Simulation summary

Crystal	Symmetry	Functional	Re ε_r at 633 nm wavelength	Imaginary part of the relative permittivity at 633 nm
RuZr₃S₆	R-3	DFT-r2SCAN	4.3	7.2
Ni₅BaP₂	Immm	DFT-r2SCAN	0.11	16
CrCo2ZnC	P4/mmm	DFT-r2SCAN	2.6	23
CuThPO	P4/nmm	DFT-r2SCAN	20	9.0